PBEsol on r2SCAN geometries run on NbSi2 [P6222, hexagonal], Y_Nb (remark: not checked against measurements) finished: dissolution energy of Y with elemental bulk Y and Nb as reference states = 1.65 eV
r2SCAN+rVV10//rev-vdW-DF2 run on the reaction SiH2Cl2* → SiH2Cl* + Cl* on Ni/Si-terminated NiSi(111) precovered with 0.6 iPr-dad per nm², 1.54 nm² cell, iPr-dad: 1,4-diisopropyl-1,4-diazabutadiene (remark: the same calculation in rev-vdW-DF2 missed its lab check on clean surfaces' barriers; the path may rise further; only an estimate, as no saddle converged) finished: forward barrier E_a,fwd, referenced to the adsorbed reactant = 0.10 eV, E_a,rev (from separately adsorbed products) = 1.71 eV, TS energy vs. gas-phase reactant = -0.37 eV
HSE run on rutile GeO2 [P42/mnm], N on O's site next to Si on Ge's site, charge 0, spin 1/2, about C2v symmetry, nucleus: Si with 5 O at 1.80 to 1.81 Å and 1 N at 1.89 Å, part of the defect, 1.89 Å from the atom with the most spin finished: ∫(ρ↑ − ρ↓) dV over the atom's Voronoi cell = -0.008 electrons, N_s↑ − N_s↓ in the atom's PAW sphere = -0.003 electrons, atomic p spin population ρ_p (PAW sphere) = -0.007 electrons, d-projected spin magnetization within the atom's PAW sphere = -0.002 electrons
harmonic transition-state theory on optB88-vdW//rev-vdW-DF2 run on decomposition of *Ru(CH2CHCHCH2)(CO)3 to *Ru(CH2CHCHCH2)(CO)2 and *CO on CH2CHCHCH2-modified Ru(0001) (CH2CHCHCH2 coverage 1.9 nm⁻²), 1.59 nm² cell (remark: the same calculation in rev-vdW-DF2 missed its lab check on clean surfaces' barriers; a ligand is bound by another atom than usual; may be too fast, as any rise to the separated fragments isn't counted) finished: log10 of the rate constant of the forward reaction in s⁻¹ at 200 °C = 9.9, log10 of the rate constant of the forward reaction in s⁻¹ at 300 °C = 10.5, log10 of the rate constant of the forward reaction in s⁻¹ at 400 °C = 11.0
r2SCAN molecular dynamics run on fluorinated m-HfO2(-111) (18.3 F/nm²), one impact of a neutral 25 eV Ar atom, incident at 30° from the normal, on a line that passes 1.72 Å from F 1.0 Å above the top and 1.09 Å from Hf 0.5 Å below the top, slab at 0 K (remark: one trajectory, not a mean) finished: maximum E_recoil over all F atoms of the slab = 6.85 eV
HSE run on near-interface V_O plus F for SiO2 on Si(001) (interface model 3), 5.6 Å into the amorphous SiO2 from interface 1 (remark: one site in one model; includes a wider rearrangement of the stack; not checked against measurements) finished: energy released on binding a free F atom, with the defect in charge state +1 both before and after = 7.08 eV
HSE06 on r2SCAN geometries run on In-Ga-O in the amorphous phase (In:Ga at. ratio 1:2), O atom (bonded to 1 In and 2 Ga; 3.83 Å from the defect) at an O vacancy (charge 0; the missing O was bonded to 3 Ga; nearest metals Ga at 1.4 Å, Ga at 1.6 Å, Ga at 2.3 Å, In at 3.2 Å and In at 3.7 Å) (remark: such values missed their lab check; a learned potential made the glass; includes a lasting rearrangement of the glass) finished: nuclear quadrupole coupling constant C_Q of ¹⁷O = 5.41 MHz
harmonic transition-state theory on optB88-vdW//rev-vdW-DF2 run on reaction CH* → C* + H* on Ni-terminated δ-Ni2Si(100) (axes b < a < c) precovered with 13.4 Si per nm², 1.05 nm² cell (remark: the same calculation in rev-vdW-DF2 missed its lab check on clean surfaces' barriers; the surface itself rearranges) finished: log10(k_rev/s⁻¹) at 300 °C, per site at unit coverages = 1.5
r2SCAN (VASP) run on BAs [F-43m, cubic], Ti substituting for B at the (111) coherent twin boundary, a rotation twin, charge +1, relative to its site in the bulk on the polar fault's lower-energy side (remark: not checked against measurements; uncertain by about 0.005 eV from the potential step across the fault) finished: site energy at 1.1 Å from the fault center toward the anion face (hexagonal stacking) = 0.139 eV, site energy ΔE in a cubic stacking environment, 1.7 Å from the centre of the planar defect towards the cation-terminated face = -0.282 eV, site energy E_site in cubic (ABC) stacking at a distance of 3.8 Å from the central plane of the fault in the anion-face direction = 0.052 eV, site energy ΔE in a cubic stacking environment, 4.5 Å from the centre of the planar defect towards the cation-terminated face = 0.043 eV, site energy E_site in cubic (ABC) stacking at a distance of 6.6 Å from the central plane of the fault in the anion-face direction = 0.001 eV
detailed balance with unit sticking on optB88-vdW//rev-vdW-DF2 run on Co(acac)3 adsorbed on the Co(0001) surface, acac: acetylacetonate (remark: the same calculation in rev-vdW-DF2 missed its lab check on binding energies) finished: log10(k_d/s⁻¹) for desorption at 200 °C = -6.7, log10(k_d/s⁻¹) for desorption at 300 °C = -1.8, log10(k_d/s⁻¹) for desorption at 400 °C = 1.6
ωB97M-V/SMD//B3LYP-D4 run on the aqueous cleavage of the Si-C bond of Si(OH)3-CH3 (a cluster model of a low-k organosilicate) by HF, 1 further explicit water, etchant at 1 mol/L, associative path (remark: this method missed its lab check) finished: gas-phase electronic contribution to ΔG‡ at 25 °C = 156.9 kJ/mol, continuum solvation contribution to the Gibbs energy of activation at 25 °C = -36.1 kJ/mol, ZPE part of the Gibbs barrier (25 °C) = 0.0 kJ/mol, thermal enthalpy contribution to the Gibbs free energy of activation at 25 °C = -1.1 kJ/mol, −TΔS contribution to ΔG‡ at 25 °C = 43.5 kJ/mol
r2SCAN+rVV10 run on Y-substituted polar orthorhombic Hf0.25Zr0.75O2 with Y on 6.25% of cation sites and 1.56% of the O sites vacant to compensate it, stress-free, one quasi-random Zr23Hf7Y2O63 cell, uniform polarization reversal with oxygen crossing the cation planes, through Pbcm (remark: not checked against measurements) finished: ferroelectric switching barrier = 139.0 meV per formula unit, energy offset of the reversed-polarization state from the starting state, without dopant migration = 2.9 meV per formula unit, P_s along c (ΔP/2) = 66.2 μC/cm2